DFT results

[r2SCAN] F-43m phase of GaP with Ge-for-P substitution at 6.25% of the P positions (doping level 1.5×10²¹ cm⁻³), neutral dopants on a regular lattice, r2SCAN cell of the dopant-free crystal (remark: the same calculation in HSE06 missed its lab check): relative SOC shift of the hole optical mass in the pristine crystal under equivalent rigid-band hole doping = 3 %
[r2SCAN] F-43m 3C-SiC with 1.56% Be occupancy of the Si site (7.6×10²⁰ cm⁻³), ordered doping, neutral 3m-symmetry centers, lattice parameters constrained to those of the undoped r2SCAN crystal (remark: the same calculation in HSE06 missed its lab check; another form is close in energy, and other methods may prefer it): relative SOC shift of the hole optical mass in the pristine crystal under equivalent rigid-band hole doping = 1 %
[r2SCAN on r2SCAN+rVV10 geometries] γ-polytype InSe (R3m) where Br occupies 2% of the Se sites, dopant density 3.4 × 10²⁰ cm⁻³, bulk layered crystal, periodic array of neutral dopants, site beside 3 In (in its layer's upper half, along z), at the undoped r2SCAN+rVV10 lattice, site symmetry 3m (remark: the same calculation in HSE06 missed its lab check; another form is close in energy, and other methods may prefer it): spin–orbit coupling (SOC) correction to the optical mass for rigid-band filling of the pure host to the same electron density = 0.0 %
[r2SCAN] F-43m phase of AlAs with Be-for-Al substitution at 6.25% of the Al positions (doping level 1.4×10²¹ cm⁻³), neutral dopants on a regular lattice, r2SCAN cell of the dopant-free crystal (remark: the same calculation in HSE06 missed its lab check): relative SOC shift of the hole optical mass in the pristine crystal under equivalent rigid-band hole doping = 22 %
[r2SCAN] BAs (F-43m) with Ge on 3.12% of the As sites (1.1×10²¹ cm⁻³), periodic array of neutral dopants, at the undoped r2SCAN lattice (remark: the same calculation in HSE06 missed its lab check): relative SOC shift of the hole optical mass in the pristine crystal under equivalent rigid-band hole doping = 10 %
[r2SCAN] Bi-doped 4H-SiC (P6₃mc, 1.56% of C sites substituted, 7.6×10²⁰ cm⁻³), periodic neutral dopants, site beside 4 Si (hexagonal), r2SCAN lattice of the undoped material, dopant site symmetry 3m (remark: the same calculation in HSE06 missed its lab check; another form is close in energy, and other methods may prefer it): spin–orbit coupling (SOC) correction to the optical mass for rigid-band filling of the pure host to the same electron density = 0.0 %
[r2SCAN] F-43m phase of GaP with Si-for-Ga substitution at 6.25% of the Ga positions (doping level 1.5×10²¹ cm⁻³), neutral dopants on a regular lattice, r2SCAN cell of the dopant-free crystal (remark: the same calculation in HSE06 missed its lab check): spin–orbit coupling (SOC) correction to the optical mass for rigid-band filling of the pure host to the same electron density = 0.0 %